With HSE06 hybrid DFT, we obtain for the Ga–H complex (Ga_Sn–H_i) in tetragonal SnO (remark: shallow levels aren't counted) a stable charge state for all Fermi levels in the gap of 0 e.
With HSE06 hybrid DFT, we obtain for the Ga–In complex (Ga_Zn–In_Zn) in wurtzite ZnO (remark: shallow levels aren't counted) a stable charge state for all Fermi levels in the gap of 2 e.
Calculations on the Si–Li complex (Si_As–Li_i) in zincblende GaAs (F-43m, cubic) with HSE06 hybrid DFT (remark: shallow levels aren't counted) yield a stable charge state for all Fermi levels in the gap of 0 e.
With HSE06 hybrid DFT, we obtain for the Ga–N complex (Ga_Si–N_Si) in c-Si (remark: shallow levels aren't counted) a stable charge state for all Fermi levels in the gap of 0 e.